First-principles data

ordered Ga0.5Al0.5Se0.5S0.5, two-dimensional (2D) nanosheet, two layers, parallel, Se over Se | rVV10 (remark: doubtful) | electron affinity χ: 3.6 eV
chromium sulfide chloride (CrSCl), two-dimensional (2D) nanosheet, two layers, turned 180°, Cl over Cr | HISS (remark: doubtful) | electron affinity χ: 5.7 eV
Sc2Se3, sheet, two layers, parallel, Se over a deeper Se | WC | electron affinity χ: 5.0 eV
lutetium oxybromide (LuOBr), two-dimensional (2D) nanosheet | r2SCAN+D3(BJ) | electron affinity χ: 3.2 eV
NbS2H, sheet, two layers, turned 180°, S over Nb | HSE03 | electron affinity χ: 4.2 eV
ordered GaTe0.5Se0.5, two-dimensional (2D) nanosheet, two layers, turned 180°, Se over Te | r2SCAN+D3(BJ) (remark: doubtful) | electron affinity χ: 3.6 eV
boron monoselenide (BSe), two-dimensional (2D) nanosheet, two layers, turned 180°, Se over a hollow | N12-SX | electron affinity χ: 2.5 eV
germanium phosphide (GeP), two-dimensional (2D) nanosheet | LDA | electron affinity χ: 4.7 eV
CaMgSbI, two-dimensional (2D) nanosheet, two layers, turned 180°, I over Ca | LDA | electron affinity χ: 4.0 eV
SiP, sheet | rVV10 | electron affinity χ: 4.5 eV
zinc metastannate (ZnSnO3), two-dimensional (2D) nanosheet, two layers, turned 180°, O over a deeper O | HSE12s (remark: doubtful) | electron affinity χ: 6.1 eV
CaTlSCl, two-dimensional (2D) nanosheet, two layers, turned 180°, Tl over S | r2SCAN+rVV10 (remark: doubtful) | electron affinity χ: 6.0 eV
HfSSe, two-dimensional (2D) nanosheet | r2SCAN+D3(BJ) (remark: doubtful) | electron affinity χ: 4.9 eV
nickel dioxide (NiO2), two-dimensional (2D) nanosheet, two layers, parallel, O over Ni | LDA | electron affinity χ: 7.2 eV
ordered AgBr0.5I0.5, two-dimensional (2D) nanosheet, two layers, turned 180°, I over a hollow | rev-vdW-DF2 (remark: doubtful) | electron affinity χ: 5.1 eV
LaFI2, two-dimensional (2D) nanosheet, two layers, turned 180°, I over F | r2SCAN+D3(BJ) | electron affinity χ: 3.7 eV